Computed values

compound & symmetry & system & theory & remark & result \\
\hline
Co deposition on an Co(0001) substrate by thermal ALD with sequential exposures to Co₂(CO)₈ and then CH₃CH₂OH & - & doses: 10 Pa for 2 s then 100 Pa for 10 s, with 5 s purges & a mean-field microkinetic model on rev-vdW-DF2 (worse than guessing on published processes) & this model missed its lab check; may miss an oxide, with no Hubbard U; the model has no sink for the precursor's carbon, so any that stays limits growth; saturation is unsure, as dense layers rebuild the surface; unlimited, CVD-like growth from an endless supply of gas, with solid C favoured; not yet steady & net Co growth per cycle (200 °C) 11000 atoms/nm² \\
the reaction AlCpI* → Al(Cp)* + I* on Al/Rh-terminated RhAl(110) & - & - & harmonic transition-state theory on rev-vdW-DF2 & this method missed its lab check on barriers; an adsorbate's ring lies on the surface, and has nearly left its metal; the barrier may be far too high, as the path may not begin at the reactant's lowest pose & log10 of the forward rate constant in s⁻¹ (200 °C) 8.6; log10 of the forward rate constant in s⁻¹ (300 °C) 9.5; log10 of the forward rate constant in s⁻¹ (400 °C) 10.2 \\
amorphous In-Ga oxide (In:Ga = 2:1) & - & O atom (of a hydroxyl; neighbours In at 2.13 Å (which has 6 O), In at 2.29 Å (6 O), In at 2.31 Å (5 O); H at 0.989 Å; 0.99 Å from the defect) at interstitial H (charge +1; as a hydroxyl; nearest metals In at 2.3 Å, In at 2.6 Å, In at 2.7 Å, In at 2.7 Å and Ga at 3.0 Å), 1 eV broadening, energy scale calibrated to ZnO's measured peak & r2SCAN with half a core hole & such values missed their lab check; a learned potential made the glass & onset of the O K-edge absorption (where the cross-section reaches 0.25 Mb) 533.21 eV; centroid of the O K-edge absorption (over 528 to 548 eV) 540.26 eV; peak energy of the O K-edge absorption (1st of 5 peaks) 534.9 eV; peak energy of the O K-edge absorption (2nd of 5 peaks) 537.1 eV; peak energy of the O K-edge absorption (3rd of 5 peaks) 538.9 eV; peak energy of the O K-edge absorption (4th of 5 peaks) 540.8 eV \\
wurtzite InN & P6₃mc & Er dopant on an In site & DFT-HSE06 & - & distance from the Er atom to its nearest neighbour, N (charge 0) 2.22 Å; displacement of the Er atom from the lattice site (charge 0) 0.02 Å \\